DFT results

Formula  Space group  Theory  Remark  Energy of mixing from Sc3RuAl2 and Ti3RuAl2 in the P4/mmm structure [meV/atom]
ScTi5Ru2Al4  I4mm  vdW-DF-cx  doubtful: it includes the strain energy of another functional's geometry  15.47